{"formula": "Zr2PtSi2", "sg": "Immm", "xc": "PET-MAD-S 1.6 (machine-learned potential)", "shear modulus (Hill average) [GPa]": 92.02, "Young's modulus (Hill average) [GPa]": 228.2, "Poisson's ratio (Hill average)": 0.240, "longitudinal speed of sound in a polycrystal [km/s]": 5.618, "transverse speed of sound in a polycrystal [km/s]": 3.286, "elastic Debye temperature [K]": 422.7}
{"formula": "Sc₄SbTe₃", "sg": "C2/m, monoclinic", "xc": "DFT (LDA)", "density of states within about 0.4 eV of the Fermi level [states/eV per atom]": 0.721}
{"formula": "Cu2ZnSiO4", "sg": "C2/m", "xc": "SevenNet-0+D3(BJ) (machine-learned potential)", "volume [Å³/atom]": 10.5}
{"formula": "Cs₂Li₃I₅ (010) surface", "sg": "C2/m, monoclinic", "case": "4.7 Å film", "xc": "DFT (r2SCAN)", "ionization potential [eV]": 6.41}